With HSE06-D3(BJ)//r2SCAN+rVV10, we obtain for the reaction CH4(g) + H* → CH3* + H2(g) (exchange with a surface group; the two bonds swap partners) at a surface C atom at a step's edge on stepped H-terminated 4H-SiC(0001) surface with bilayer-high steps (2.62 nm² simulation cell) (remark: not checked against measurements) a binding energy before reaction (negative if bound) of -0.17 eV and a reaction energy ΔE, separated reactants → separated products of 1.18 eV.
Calculations on hydrogen interstitial in a-Ga$_{2}$O$_{3}$ (180-atom cell, configuration 4) with HISS + transition-state theory with r2SCAN prefactors (remark: a learned potential made the glass; the activation energy is too high, to judge by measurements) yield an E$_{a}$(D) of the defect (q = +1, 100–400 °C) of 1.41 eV and a base-10 logarithm of the diffusivity prefactor D$_{0}$ in cm²/s in the +1 charge state, 100–400 °C of -1.2.
Calculations on gas-phase protolytic ligand exchange between TiBr$_{4}$ and HN(CH$_{3}$)$_{2}$ forming Ti(N(CH$_{3}$)$_{2}$)Br$_{3}$ and HBr with ωB97M-V//ωB97X-D3(BJ) yield an Eckart tunneling correction factor for the highest transition state at 100 °C of 1.5, an Eckart tunneling correction factor for the highest transition state at 200 °C of 1.3, an Eckart tunneling correction factor for the highest transition state at 300 °C of 1.2 and an Eckart tunneling correction factor for the highest transition state at 400 °C of 1.1.
With r2SCAN+rVV10//rev-vdW-DF2, we obtain for IrF$_{4}$ on the Si-terminated IrSi(011) surface (axes b < a < c) (remark: the same calculation in rev-vdW-DF2 missed its lab check; some starts fell apart, so it may be short-lived) a ΔE$_{ads}$ (negative for stable adsorption) of -4.97 eV and an E$_{form}$ (ref. Ir(s), HF(g), H$_{2}$(g)) of -0.34 eV.
Calculations on Al$_{2}$O$_{3}$ (R$\bar{3}$c) (corundum prototype, shear system (01$\bar{1}$2)[0$\bar{1}$11], all other strains free to relax) with r²SCAN (remark: on a k-mesh that may miss the band edges) yield a computed band gap at 0% shear strain of 7.19 eV, a computed band gap at 1.4% shear strain of 7.20 eV, a computed band gap at 3.5% shear strain of 7.13 eV, a computed band gap at 7% shear strain of 6.96 eV, a computed band gap at 10.5% shear strain of 6.74 eV and a computed band gap at 14% shear strain of 6.47 eV.
Calculations on the reaction PH2(tBu) → PH(tBu)* + H* (PH2(tBu) = (tert-butyl)phosphine) on clean p(2×2)-reconstructed Si(100) surface with asymmetric dimers (1.18 nm² periodic slab model) with r2SCAN+rVV10 (remark: not checked against measurements) yield a reaction energy before product desorption, relative to the separated reactants, with the surface annealed of -2.37 eV.
With CCSD(T)//ωB97X-D3(BJ), we obtain for the gas-phase conversion of YCl$_{3}$ to Y(SiH$_{3}$)Cl$_{2}$ via silylation by Si$_{2}$H$_{6}$ with release of SiH$_{3}$Cl (remark: not checked against measurements) an enthalpy of reaction at 298 K of 140.5 kJ/mol.
Calculations on the reaction InMe3 → InMe2* + Me* (InMe3 = trimethylindium) on bare TiN(100) surface (1.16 nm² surface unit cell, gas-phase pressure of 10 Pa) with transition-state theory on r2SCAN+rVV10 (remark: this method missed its lab check on sticking probabilities; a structure isn't fully relaxed; the product can fall back, so it assumes a further step that takes 1 s) yield a log10 of the site-normalised net rate (s⁻¹) at 150 °C, parallel reactions not considered of -2.5, a log10 of the site-normalised net rate (s⁻¹) at 250 °C, parallel reactions not considered of -2.7, a log10 of the site-normalised net rate (s⁻¹) at 350 °C, parallel reactions not considered of -4.5 and a log10 of the site-normalised net rate (s⁻¹) at 450 °C, parallel reactions not considered of -5.8.
Calculations on HfO$_{2}$ (amorphous, initially bare) after 2-for-1 substitution of F for O at 0.8 O sites per square nanometer (in-plane supercell area: 1.20 nm2) with r2SCAN+rVV10 (remark: from a provisional projection; one patch of a glass that a learned potential made) yield a mean F-Hf ICOHP for added fluorine bonded to 1 Hf of -7.20 eV and a mean ICOBI per F–Hf bond, added F with 1 Hf neighbors of 0.86.
With binary-encounter-Bethe (BEB) theory on Hartree-Fock orbitals with an ωB97M-V threshold, we obtain for gaseous NbMe (name: methylniobium) (remark: not checked against measurements; Hartree-Fock's electronic state may differ from DFT's) a total electron ionization (EI) cross-section maximum of 9.77 Å² and a peak position of the electron-impact ionization cross section of 59 eV.
With r2SCAN on HSE06 geometries, we obtain for the H$_{i}$–Zn$_{In}$ center in c-In$_{2}$O$_{3}$ (q = +1, S = 1/2, 6-fold coordinated In site with a mean O–In distance of 2.19 Å, approximate C1 symmetry) a sum of H atomic spin populations of 0.00 electrons, a sum of In atomic spin populations of -0.03 electrons, a sum of O atomic spin populations of 1.01 electrons and a sum of Zn atomic spin populations of 0.01 electrons.
With r2SCAN+rVV10 with its own Born charges and ε∞, we obtain for the perovskite polymorph of CaTiO$_{3}$ (orthorhombic Pnma, pseudocubic axes a ≤ b ≤ c, single domain at 0 K, cell clamped at its zero-stress geometry) (remark: this method missed its lab check; a very soft mode makes the permittivity uncertain along one axis; functionals disagree over twofold along one direction; the soft mode is very sensitive to the pseudopotentials; r2SCAN+rVV10 overestimates undoped CaTiO3's permittivity) a static dielectric tensor component ε$_{aa}$ of 274, a zero-frequency dielectric constant for E ∥ b of 560 and a static k value in the c direction of 560.